Calculations on a C substitutional on O in rock-salt MgO (charge -2, atom: Mg with 1 C at 2.05 Å and 5 O at 2.16 to 2.19 Å, 2.1 Å from the defect) with HSE06 ΔSCF on r²SCAN geometries (remark: such values missed their lab check, which had only other elements; the frozen core may make Mg's shifts 10 to 20% too large) yield a core-level Mg 2p binding-energy shift (relative to the perfect crystal) of -2.09 eV.

With HSE06 ΔSCF on r²SCAN geometries, we obtain for a complex of a Zn vacancy defect and a Mg substitutional on Zn in InGaZnO$_4$ (space group P2/m, monoclinic) (Ga and Zn ordered in rows, charge -2, atom: Mg with 5 O at 1.96 to 2.08 Å, part of the defect) (remark: such values missed their lab check, which had only other elements; the frozen core may make Mg's shifts 10 to 20% too large) a core-level Mg 2p binding-energy shift (relative to Mg on Zn's site at charge 0) of -0.88 eV.

Calculations on a complex of a Mg substitutional on Si and a Mg substitutional on Si in alpha-quartz SiO$_2$ (charge -2, atom: Mg with 5 O at 1.85 to 2.26 Å, part of the defect) with HSE06 ΔSCF on r²SCAN geometries (remark: such values missed their lab check, which had only other elements; the frozen core may make Mg's shifts 10 to 20% too large) yield a core-level Mg 2p binding-energy shift (relative to Mg on Si's site at charge -2) of 1.79 eV.

With r²SCAN ΔSCF, we obtain for a Mg substitutional on Ti in anatase TiO$_2$ (charge 0, atom: Mg with 6 O at 1.94 to 2.51 Å, part of the defect) (remark: such values missed their lab check, which had only other elements; metastable, as the same atoms form a lower defect; the frozen core may make Mg's shifts 10 to 20% too large) a core-level Mg 2p binding-energy shift (relative to Mg on Ti's site at charge -2) of 0.50 eV, an initial-state part of the Mg 2p shift (relative to Mg on Ti's site at charge -2) of 0.46 eV and a final-state (screening) part of the Mg 2p shift (relative to Mg on Ti's site at charge -2) of 0.04 eV.

Calculations on a complex of a Mg substitutional on Hf and a C substitutional on O in m-HfO$_2$ (charge +2, on the O site with 3 Hf at 2.04 to 2.14 Å, atom: Mg with 6 O at 1.96 to 2.44 Å and 1 C at 2.34 Å, part of the defect) with HSE06 ΔSCF on r²SCAN geometries (remark: such values missed their lab check, which had only other elements; the frozen core may make Mg's shifts 10 to 20% too large) yield a core-level Mg 2p binding-energy shift (relative to Mg on Hf's site at charge -2) of 1.19 eV.

With PBEsol ΔSCF on r²SCAN geometries, we obtain for a complex of a Mg substitutional on Zn and a F substitutional on O in wurtzite ZnO (charge +1, atom: Mg with 3 O at 1.93 to 1.94 Å and 1 F at 1.97 Å, part of the defect) (remark: such values missed their lab check, which had only other elements; the frozen core may make Mg's shifts 10 to 20% too large) a core-level Mg 2p binding-energy shift (relative to Mg on Zn's site at charge 0) of 0.92 eV.